Simulation summary

| crystal | case | theory | remark | oxygen-17 quadrupolar coupling C_Q [MHz] | asymmetry parameter of the nuclear quadrupole interaction |
|---|---|---|---|---|---|
| melt-quenched amorphous InGaZnO4 (quench rate 3 K/ps) | O atom (bonded to 1 In and 2 Ga; to 1 In, 2 Ga and 1 Zn without the defect; 2.63 Å from the defect) at interstitial H (charge -1; as H on metal; nearest metals Zn at 1.6 Å, In at 1.8 Å, In at 3.4 Å, In at 3.4 Å and Zn at 3.4 Å) | r2SCAN meta-GGA | such values missed their lab check; a learned potential made the glass; usually not the lowest form at this charge; includes a lasting rearrangement of the glass | 4.28 | 0.77 |